Simulation summary

orthorhombic Mg2GeSe4 [Pnma, orthorhombic] by DFT-HSE06 => calculated smallest direct gap 2.54 eV [lab value: band gap = 2.02 eV (orthorhombic, single crystal)]
pyrochlore praseodymium zirconate by r2SCANh (remark: 4f levels left out) => calculated smallest direct gap 5.17 eV
EuSnI4 [P2/m] by DFT-HSE06 => calculated smallest direct gap 2.58 eV
hexagonal HfBaSi3O9 [P-6c2, hexagonal] by DFT-HSE06 => calculated smallest direct gap 6.67 eV, calculated E_gap with SO coupling 6.48 eV
Bi2AlSe4Br [C2/m] by DFT-HSE06 => calculated smallest direct gap 1.97 eV
monoclinic Zn2Ge3O8 [C2/m, monoclinic] by DFT-HSE06 => calculated smallest direct gap 4.43 eV
9R-barium manganite by r2SCAN+U => calculated smallest direct gap 2.40 eV
CaYO(BO3) [Pnma] by DFT-HSE06 => calculated smallest direct gap 6.07 eV
rhombohedral BiLi3S3 [R-3, rhombohedral] by DFT-HSE06 => calculated smallest direct gap 3.18 eV
Be2SnSiSb4 [I-4] by DFT-HSE06 => calculated smallest direct gap 1.04 eV
monoclinic Mg5CaO6 [C2/m, monoclinic] by DFT-HSE06 => calculated smallest direct gap 6.15 eV
orthorhombic Al5As3Se3 [Pmm2, orthorhombic] by DFT-HSE06 => calculated smallest direct gap 2.07 eV